Simulation summary

NbMn2Al (Fm-3m) (on the lattice of VMn2Al) was studied in PBEsol, where its net magnetic moment equals 0.48 μB per atom.